Simulation summary

Cu(CH₃CH(CH₂)CH₃)* ⟶ Cu* + CH₃CH(CH₂)CH₃* over the mixed Al/Cu termination of θ-phase CuAl₂(101) by optB88-vdW//rev-vdW-DF2 (remark: this method puts whole depositions too far uphill; a bond is so stretched that an adsorbate may be little more than its pieces) -> energy change of the surface reaction, each species adsorbed on its own -0.28 eV
H₂* → 2 H* on Me-amd-precovered Ru(0001) (1.9 Me-amd nm⁻²), 1.59 nm² cell, Me-amd: N,N'-dimethylacetamidinate by r2SCAN+rVV10//rev-vdW-DF2 (remark: not checked against measurements) -> energy change of the surface reaction, each species adsorbed on its own -0.47 eV
dissociation of HCHO* into CH₂* and O* on N-terminated ε-TaN(101̄1) by optB88-vdW//rev-vdW-DF2 (remark: not checked against measurements) -> energy change of the surface reaction, each species adsorbed on its own -1.46 eV
decomposition of surface-bound BHCl to surface-bound BCl and hydrogen adatom on Rh(100) by RPBE//rev-vdW-DF2 (remark: not checked against measurements) -> energy change of the surface reaction, each species adsorbed on its own -1.08 eV
the reaction Ti(CH3)2Cp2* → Ti(cyclo[CCHCHCHCH])(CH3)2(Cp)* + H* on N/Ti-terminated TiN(100) by rev-vdW-DF2 (remark: this method puts whole depositions too far uphill) -> energy change of the surface reaction, each species adsorbed on its own 0.37 eV
CCH₂CHCCCHCHC* → CCH₂CHCC* + CHCHC* on Ir(100) by RPBE//rev-vdW-DF2 (remark: not checked against measurements) -> energy change of the surface reaction, each species adsorbed on its own 0.29 eV
cyclo[C(CH₂)CHCHCHCH]_ads → cyclo[C(CH)CHCHCHCH]_ads + H_ads at the Hf/N-terminated HfN(100) surface by optB88-vdW//rev-vdW-DF2 (remark: not checked against measurements) -> energy change of the surface reaction, each species adsorbed on its own 0.77 eV
uncovered Pt(111) surface, reaction Cl* + H* → HCl (ligand's removal by adsorbed hydrogen; following HCl → Cl* + H*), 1.07 nm² cell by r2SCAN+rVV10 (remark: not checked against measurements; its electronic state is in doubt) -> reaction energy ΔE_r to the isolated products 1.26 eV, reaction energy to the adsorbed products, before desorption 0.91 eV, desorption energy of the gaseous product 0.35 eV
clean m-WO₃(001), etch step *OH + *OH → *O + H2O(g) (H2O forming from OH and a neighbouring OH; once the site has reacted with 2 HF), 1.08 nm² cell by ωB97M-V//r2SCAN+rVV10 (remark: not checked against measurements; other bonds change too; the initial surface may have a lower form) -> reaction energy to separated products at the most favorable site found 0.72 eV
bimolecular surface step Co(tmeda)Cl₂* + Zn* → Co(tmeda)Cl* + ZnCl* on Co(0001), tmeda: tetramethylethylenediamine by r2SCAN+rVV10//rev-vdW-DF2 (remark: this method puts whole depositions too far uphill; a bond is so stretched that an adsorbate may be little more than its pieces; a pose with a barely broken bond is lower) -> energy change of the surface reaction, each species adsorbed on its own 0.45 eV
elementary step SiH₄* → SiH₃* + H* on NiSi(111) (Ni/Si termination, CO precoverage 8.6 nm⁻²), 1.16 nm² cell by optB88-vdW//rev-vdW-DF2 (remark: not checked against measurements; the surface itself rearranges; the layer rearranges into a higher form than its reference, and a lower one may exist) -> energy change of the surface reaction, each species adsorbed on its own -0.44 eV
Si(100) 2×1 with both atoms of every dimer bearing one F, etch step (*Si)GeF3 → *SiF + GeF2(g) (GeF2 leaving; once the site has reacted with 2 F2; Ge in place of the reacting Si atom), 1.18 nm² cell by ωB97M-V//r2SCAN+rVV10 (remark: r2SCAN+rVV10 missed its lab check on desorption) -> overall reaction energy to the desorbed products 0.37 eV
SiI₂N(CH₃)₂* dissociation to N(CH₃)₂* and SiI₂* on the Si termination of ZrSi₂(021) (c < a < b setting) by r2SCAN+rVV10//rev-vdW-DF2 (remark: not checked against measurements) -> energy change of the surface reaction, each species adsorbed on its own -0.63 eV
reaction Ti(CH3CH(CH3)O)4* → Ti(CH3CH(CH3)O)3* + CH3CH(CH3)O* on Si/Ti-terminated C54-TiSi2(131) (axes a < b < c) by r2SCAN+rVV10//rev-vdW-DF2 (remark: this method puts whole depositions too far uphill) -> energy change of the surface reaction, each species adsorbed on its own -1.41 eV
CHNH* fragmentation step giving CH* + NH* on a RuAl(110) slab with an Al/Ru mixed termination by optB88-vdW//rev-vdW-DF2 (remark: not checked against measurements) -> energy change of the surface reaction, each species adsorbed on its own -0.54 eV
(1̄11) surface of monoclinic HfO₂, hydroxylated with 2.3 terminal and 2.3 bridging OH per nm², reaction O-H* + SiBr4 → O-SiBr3* + HBr (first ligand exchange), 1.31 nm² cell by r2SCAN+rVV10 (remark: not checked against measurements; other bonds change too) -> ΔE from infinitely separated reactants to infinitely separated products -0.96 eV, desorption energy of the gas-phase product -0.02 eV
the reaction SiBrCH3* → CH3* + SiBr* on Si-terminated HfSi(210) (axes b < c < a) by r2SCAN+rVV10//rev-vdW-DF2 (remark: not checked against measurements) -> energy change of the surface reaction, each species adsorbed on its own 0.86 eV
the reaction SiH4* + Br* → SiH3* + HBr* on Si-terminated NbSi2(10-12) precovered with 6.5 Br per nm², 1.53 nm² cell by RPBE//rev-vdW-DF2 (remark: not checked against measurements; the surface itself rearranges) -> energy change of the surface reaction, each species adsorbed on its own 0.49 eV
the reaction CH2N* → HCN* + H* on Si-terminated Mo3Si(110) precovered with 11.8 N per nm², 1.35 nm² cell by rev-vdW-DF2 (remark: not checked against measurements; the surface itself rearranges; the layer rearranges into a higher form than its reference, and a lower one may exist; the layer has a lower arrangement that the search missed; may include a further rebuilding of the surface) -> energy change of the surface reaction, each species adsorbed on its own -0.17 eV
reaction Al(C2H5)* → Al* + C2H5* on Al-terminated D023-ZrAl3(110) by r2SCAN+rVV10//rev-vdW-DF2 (remark: this method puts whole depositions too far uphill) -> energy change of the surface reaction, each species adsorbed on its own 0.21 eV
β-Si3N4(0001) with 6.0 NH2 and 6.0 NH per nm², reaction Ta-N-H* + TiCl4 → Ta-N-TiCl3* + HCl (next cycle's ligand exchange; following N-H* + TaCl5 → N-TaCl4* + HCl and then N-TaCl4* + NH3 → N-TaCl3(NH2)* + HCl and then N-TaCl3(NH2)* + NH3 → N-TaCl2(NH2)2* + HCl and then N-TaCl2(NH2)2* + NH3 → N-TaCl(NH2)3* + HCl and then N-TaCl(NH2)3* + NH3 → N-Ta(NH2)4* + HCl; the grafted Ta is bonded to one NH of the surface), 1.50 nm² cell by rev-vdW-DF2//r2SCAN+rVV10 (remark: not checked against measurements) -> ΔE from infinitely separated reactants to infinitely separated products -0.35 eV, net energy change for adsorption plus surface reaction, starting from separated reactants and excluding product desorption -0.72 eV, desorption energy of the gas-phase product 0.38 eV
surface reaction NiCl₂* + Al* → AlCl* + NiCl* on the Al-terminated Ni₂Al₃(101̄1) surface by RPBE//rev-vdW-DF2 (remark: this method puts whole depositions too far uphill) -> energy change of the surface reaction, each species adsorbed on its own -0.17 eV
Ti(CH₂)(CH₃)* fragmentation step giving Ti(CH₃)* + CH₂* on a Ti₅Si₃(0001) slab with an Si/Ti mixed termination by optB88-vdW//rev-vdW-DF2 (remark: this method puts whole depositions too far uphill; the program warned about an electronic state) -> energy change of the surface reaction, each species adsorbed on its own -0.27 eV
surface reaction MoCl₅* + SiCl₃* → MoCl₄* + SiCl₄* on an Si-terminated (101̄1) slab of hexagonal MoSi₂ by rev-vdW-DF2 (remark: this method puts whole depositions too far uphill; the surface itself rearranges) -> energy change of the surface reaction, each species adsorbed on its own 0.21 eV
surface reaction SiH₄(ad) → SiH₃(ad) + H(ad) on the Si termination of tetragonal WSi₂(112) in the presence of preadsorbed Si (14.5 atoms per nm²), 1.24 nm² cell by rev-vdW-DF2 (remark: not checked against measurements; the surface itself rearranges; the layer rearranges into a lower form than its reference; an adsorbed state may be short-lived; the search may have missed a lower arrangement of the layer) -> energy change of the surface reaction, each species adsorbed on its own -1.31 eV
the reaction H2* → 2 H* on Si-terminated MnP-type RhSi(011) (axes b < a < c) precovered with 15.2 H per nm², 1.58 nm² cell by RPBE//rev-vdW-DF2 (remark: not checked against measurements) -> energy change of the surface reaction, each species adsorbed on its own 0.29 eV
bare InP(110), etch step COF2(g) → COF (on 1 P) + F (on 1 In) (COF2 breaking its C-F bond), 1.47 nm² cell by ωB97M-V//r2SCAN+rVV10 (remark: not checked against measurements) -> reaction energy ΔE_r from the isolated reactants to the product -1.03 eV
clean (101̄0) facet of GaN, etch step SOCl2(g) → Cl (on 1 Ga) + SOCl (on 1 Ga and 1 N) (SOCl2 breaking its S-Cl bond), 0.99 nm² cell by rev-vdW-DF2//r2SCAN+rVV10 (remark: not checked against measurements; a lower product lies off this path) -> energy of the product state with respect to the non-interacting reactants -3.42 eV
Al₂SiO₅ in the amorphous state, reaction Al-O + HBr → Al-Br + H-O of one molecule with one Al-O bond, at one 1.91 Å bond picked as typical, with the attacked Al bonded to 6 O, and the leaving O to 3 Al at angles of 95° and 164° to the bond by PBE0-D3(BJ) on r2SCAN+rVV10 geometries (remark: the same calculation in r2SCAN+rVV10 missed its lab check on reaction energies; a learned potential made the glass; other bonds change too; the search is unsure in glasses with a metal; the molecule falls apart with no barrier) -> reaction energy relative to the gas-phase molecule and the pristine glass (negative = exothermic) 1.38 eV
Si₄₀O₄₀N₁₈C₁₀H₁₄ model of amorphous SiOCN with 11 at.% hydrogen, reaction Si-N + H2S → Si-SH + H-N of one molecule with one Si-N bond, mean over 3 typical bonds by rev-vdW-DF2 on r2SCAN+rVV10 geometries (remark: the same calculation in r2SCAN+rVV10 missed its lab check on reaction energies; the glass is a bond-switching model; at some sites the attacked bond doesn't fully break) -> reaction energy relative to the gas-phase molecule and the pristine glass (negative = exothermic) 1.48 eV
diamond(110) with H covering the rest of the surface, reaction CH3* → CH2* + H* (decomposition of an adsorbed fragment; the group's H moves to a surface C atom that is bonded to its site) at two bonded surface atoms (C-CH3 and bare C), 1.07 nm² cell by RPBE//r2SCAN+rVV10 (remark: not checked against measurements) -> energy change of the reaction 0.09 eV
BPSG dielectric containing three boron and two phosphorus atoms per 14 silicon atoms (represented by Si₂₈B₆P₄O₇₅), reaction P=O + H2 → P(H)-OH of one molecule with one P=O bond, at one 1.45 Å bond picked as typical, with the attacked P bonded to O at 1.45, O at 1.57, O at 1.57 and O at 1.58 Å, and the double bond's O to 1 P by rev-vdW-DF2 on r2SCAN+rVV10 geometries (remark: the same calculation in r2SCAN+rVV10 missed its lab check on reaction energies; the glass is a bond-switching model) -> reaction energy relative to the gas-phase molecule and the pristine glass (negative = exothermic) 0.65 eV